DFT results

HSE06 on r2SCAN+rVV10 geometries predicts that a free-standing (100) slab of tetragonal (P42/nmc) Hf0.5Zr0.5O2 with 8 cation layers (indices based on a 3.6 × 3.6 × 5.2 Å unit cell, alternating Hf/Zr layers, 1 NH substituted for O per 37 Å² on each side) (remark: not checked against measurements; the film left that phase as it relaxed, and what it became depends on the search) has an excess energy per surface area (mean of both faces, relative to the crystal and free NH3 and H2O at 0 K) of 1.660 J/m² and an energy relative to the bulk monoclinic (P21/c) phase and free NH3 and H2O at 0 K of 604.8 meV per cation.
HSE06 predicts that Zr on Ge's site in α-GeTe [R3m] (remark: not converged with the cell's size; spin-orbit coupling matters here, and is left out; a less sure level; less sure for a partly filled d or f shell; a charge may not be stable; this method missed its lab check) has a transition level above valence band (+2/+1) of 0.44 eV, a transition level below conduction band (+2/+1) of 0.29 eV, a transition level above valence band (+1/0) of 0.48 eV and a transition level below conduction band (+1/0) of 0.25 eV.
scalar-relativistic r2SCAN gives a single gas-phase pair of neutral As and Nb atoms (lowest-lying state found, unrestricted orbitals) a net number of unpaired spins (1.3 Å apart) of 4, a net number of unpaired spins (1.4 Å apart) of 4, a net number of unpaired spins (1.5 Å apart) of 4, a net number of unpaired spins (1.6 Å apart) of 2, a net number of unpaired spins (1.8 Å apart) of 2 and a net number of unpaired spins (2 Å apart) of 2.
r2SCAN+rVV10 predicts that Rh_3/SiO2(101) (α-cristobalite, 4.9 Si-CH3 nm⁻²) (most favorable adsorption geometry found, cluster unreacted with the surface) (remark: this method missed its lab check; rests on an intact structure that is metastable against reacting with the surface) has an energy per atom relative to the bulk metal of 3.45 eV and a binding energy per atom against free atoms (positive if bound) of 2.34 eV.
r2SCAN + Boltzmann transport with a constant relaxation time gives tetragonal Ca5Ag3 [I4/mcm] (r2SCAN-relaxed structure) (remark: this method missed its lab check on Hall coefficients for a constant mean free path) an ordinary weak-field Hall coefficient at 295 K (negative if electron-like) (field along a) of -10.4 ×10⁻¹⁰ m³/C, an ordinary weak-field Hall coefficient at 295 K (negative if electron-like) (field along c) of -5.87 ×10⁻¹⁰ m³/C and an ordinary weak-field Hall coefficient at 295 K (negative if electron-like) (averaged over directions) of -8.87 ×10⁻¹⁰ m³/C.
LAK on r2SCAN geometries gives a Ga atom (bonded to 5 O; to 4 O without the defect; 3.60 Å from the defect) at interstitial H (charge -1; as a hydroxyl; nearest metals Zn at 2.4 Å, Zn at 2.5 Å, In at 2.6 Å, Zn at 3.0 Å and Ga at 3.4 Å) in amorphous InGaZnO4 (a-InGaZnO4) (remark: such values missed their lab check; a learned potential made the glass; metals trap two of the electrons, and in HSE06 such forms are almost never as stable as charge +1; the sign means little, as η is near 1) a quadrupole coupling C_Q of ⁷¹Ga of -11.4 MHz.
DD-RSH-CAM predicts that a nickel-on-aluminum substitution (Ni_Al) in monoclinic ordered In0.125Al0.875N [Cm] (alloy with ordered site occupancy, 2a crystallographic site with 4 adjacent nitrogen atoms, 1.91 Å away on average) has a distance from the Ni atom to its nearest neighbour, N (charge +1) of 1.93 Å, a displacement of the Ni atom from the lattice site (charge +1) of 0.05 Å, a distance from the Ni atom to its nearest neighbour, N (charge 0) of 1.92 Å, a displacement of the Ni atom from the lattice site (charge 0) of 0.00 Å, a distance from the Ni atom to its nearest neighbour, N (charge -1) of 2.04 Å and a displacement of the Ni atom from the lattice site (charge -1) of 0.04 Å.
harmonic transition-state theory on rev-vdW-DF2 gives the reaction hfac* → CF3C(O)CC(CF3)O* + H* on Al-terminated θ-CuAl2(001) (hfac: hexafluoroacetylacetonate) (remark: this method missed its lab check on barriers; the saddle has no imaginary mode on a rigid slab; the surface itself rearranges; a much lower path may exist) a log10 of the backward rate constant in s⁻¹ (300 °C, per site at unit coverages) of 2.2.